* wurtzite gallium(III) nitride in P63mc, no. 186, pair made of an arsenic-on-nitrogen substitution and an iron-on-gallium substitution, charge -1, spin 2, about C1 symmetry, nucleus: Ga with 4 N at 1.90 to 1.96 Å, 3.27 Å from the atom with the most spin: HSE06 quadrupole coupling eQVzz/h of ⁶⁹Ga -16.9 MHz, field-gradient asymmetry η 0.29, net spin on the atom (in its Voronoi cell) 0.005 electrons, net s spin on the atom (in its PAW sphere) 0.002 electrons, net p spin on the atom (in its PAW sphere) 0.002 electrons, net d spin on the atom (in its PAW sphere) 0.002 electrons